First-principles data

We ran DFT (r2SCAN) on Mo1 Nb5 Sb2 (#115) and found that its V/N is 18.0 Å³ per atom.